Within r2SCAN+rVV10 with HSE06 band edges, Sr2SnS4(010) (Ama2) deposited on HfSe2(0001) (P-3m1) is found to have an Ev(Sr2SnS4) - Ev(HfSe2) of 0.0814 eV and an Ec(Sr2SnS4) - Ec(HfSe2) of 2.67 eV.
Within r2SCAN+rVV10 with HSE06 band edges, NaYS2(0001) (R-3m) deposited on GaAs(111)B (F-43m), fit 2 is found to have an Ev(NaYS2) - Ev(GaAs) of -1.78 eV and an Ec(NaYS2) - Ec(GaAs) of 0.0999 eV.
P-3m1 ZrS2(0001) on F-43m DyNiSb(100), fit 2 was studied in r2SCAN+rVV10 with HSE06 band edges (remark: 4f levels left out), where its Ev(ZrS2) - Ev(DyNiSb) equals -1.37 eV and its Ec(ZrS2) - Ec(DyNiSb) equals -0.134 eV.
GaP(110) (F-43m) deposited on CuGaSe2(110) (I-42d) was studied in r2SCAN+rVV10 with HSE06 band edges, where its Ev(GaP) - Ev(CuGaSe2) equals -0.194 eV and its Ec(GaP) - Ec(CuGaSe2) equals 0.655 eV.
Within r2SCAN+rVV10 with HSE06 band edges, P2/c Lu2WO6(100) on Fd-3m Si(100), fit 2 is found to have an Ev(Lu2WO6) - Ev(Si) of -3.96 eV and an Ec(Lu2WO6) - Ec(Si) of -0.338 eV.
NbBO4(110) (I41/amd) deposited on Al2O3(01-12) (R-3c) was studied in r2SCAN+rVV10 with HSE06 band edges, where its Ev(NbBO4) - Ev(Al2O3) equals 0.287 eV and its Ec(NbBO4) - Ec(Al2O3) equals -3.61 eV.
Within r2SCAN+rVV10 with HSE06 band edges, Zr2N2S(0001) (P63/mmc) deposited on MoSe2(0001) (P63/mmc) is found to have an Ev(Zr2N2S) - Ev(MoSe2) of -0.237 eV and an Ec(Zr2N2S) - Ec(MoSe2) of -0.207 eV.
MgGeN2(010) (Pna21) deposited on Cu2ZnSnS4(100) (I-4) was studied in r2SCAN+rVV10 with HSE06 band edges, where its Ev(MgGeN2) - Ev(Cu2ZnSnS4) equals -1.74 eV and its Ec(MgGeN2) - Ec(Cu2ZnSnS4) equals 1.09 eV.
Within r2SCAN+rVV10 with HSE06 band edges, RbHoS2(10-14) (R-3m) deposited on CdS(11-20) (P63mc), fit 4 (remark: 4f levels left out) is found to have an Ev(RbHoS2) - Ev(CdS) of 0.526 eV and an Ec(RbHoS2) - Ec(CdS) of 1.49 eV.
Within r2SCAN+rVV10 with HSE06 band edges, Sc2O3(100) (Ia-3) deposited on Al2O3(01-12) (R-3c) is found to have an Ev(Sc2O3) - Ev(Al2O3) of 0.839 eV and an Ec(Sc2O3) - Ec(Al2O3) of -1.67 eV.
Within r2SCAN+rVV10 with HSE06 band edges, MgO(100) (Fm-3m) deposited on As2Se3(010) (P21/c) is found to have an Ev(MgO) - Ev(As2Se3) of -0.778 eV and an Ec(MgO) - Ec(As2Se3) of 3.95 eV.
RuSi(110) (P213) deposited on BaAu2O4(112) (I41/a) was studied in r2SCAN+rVV10 with HSE06 band edges, where its Ev(RuSi) - Ev(BaAu2O4) equals 1.87 eV and its Ec(RuSi) - Ec(BaAu2O4) equals -0.437 eV.
BN(0001) (P63/mmc) deposited on RbLuO2(0001) (R-3m) was studied in r2SCAN+rVV10 with HSE06 band edges, where its Ev(BN) - Ev(RbLuO2) equals -4.51 eV and its Ec(BN) - Ec(RbLuO2) equals -4.17 eV.
Ba3In2O6(001) (I4/mmm) deposited on BaZrN2(001) (P4/nmm) was studied in r2SCAN+rVV10 with HSE06 band edges, where its Ev(Ba3In2O6) - Ev(BaZrN2) equals -1.70 eV and its Ec(Ba3In2O6) - Ec(BaZrN2) equals -1.57 eV.
C2/c ZnSiO3(100) on P63/mmc WS2(0001) was studied in r2SCAN+rVV10 with HSE06 band edges, where its Ev(ZnSiO3) - Ev(WS2) equals -1.37 eV and its Ec(ZnSiO3) - Ec(WS2) equals 2.67 eV.
Within r2SCAN+rVV10 with HSE06 band edges, Cu2HgSiTe4(103) (I-42m) deposited on Si(100) (Fd-3m), fit 2 is found to have an Ev(Cu2HgSiTe4) - Ev(Si) of -0.226 eV and an Ec(Cu2HgSiTe4) - Ec(Si) of -0.648 eV.
Within r2SCAN+rVV10 with HSE06 band edges, BN(110) (F-43m) deposited on V2O5(001) (P21/m) is found to have an Ev(BN) - Ev(V2O5) of 1.53 eV and an Ec(BN) - Ec(V2O5) of 4.49 eV.
Fm-3m BaS(100) on I41/amd GdVO4(110) was studied in r2SCAN+rVV10 with HSE06 band edges (remark: 4f levels left out), where its Ev(BaS) - Ev(GdVO4) equals 3.12 eV and its Ec(BaS) - Ec(GdVO4) equals 1.72 eV.
ZnS(110) (F-43m) deposited on HfSiO4(101) (I41/amd) was studied in r2SCAN+rVV10 with HSE06 band edges, where its Ev(ZnS) - Ev(HfSiO4) equals 2.21 eV and its Ec(ZnS) - Ec(HfSiO4) equals -1.67 eV.
Within r2SCAN+rVV10 with HSE06 band edges, InAs(110) (F-43m) deposited on C(110) (Fd-3m) is found to have an Ev(InAs) - Ev(C) of -0.212 eV and an Ec(InAs) - Ec(C) of -5.23 eV.
Within r2SCAN+rVV10 with HSE06 band edges, ZnTe(100) (F-43m) deposited on Ba4Sb2O(001) (I4/mmm) is found to have an Ev(ZnTe) - Ev(Ba4Sb2O) of -0.457 eV and an Ec(ZnTe) - Ec(Ba4Sb2O) of 0.621 eV.
AgI(100) (F-43m) deposited on Mg2NF(001) (I41/amd) was studied in r2SCAN+rVV10 with HSE06 band edges, where its Ev(AgI) - Ev(Mg2NF) equals 0.0295 eV and its Ec(AgI) - Ec(Mg2NF) equals -1.37 eV.
ScAlO3(100) (Pnma) deposited on SiO2(100) (P41212) was studied in r2SCAN+rVV10 with HSE06 band edges, where its Ev(ScAlO3) - Ev(SiO2) equals 1.64 eV and its Ec(ScAlO3) - Ec(SiO2) equals 0.621 eV.
Within r2SCAN+rVV10 with HSE06 band edges, CdS(0001)A (P63mc) deposited on InP(111)B (F-43m) is found to have an Ev(CdS) - Ev(InP) of -0.555 eV and an Ec(CdS) - Ec(InP) of 0.254 eV. Experimentally, the interface of CdS with InP has a conduction band offset of 0.56 eV (InP's edge is the higher). Experimentally, the interface of InP with CdS has a valence band offset of 0.77 eV (in size, (100) face, crystalline CdS on InP(100), photoemission).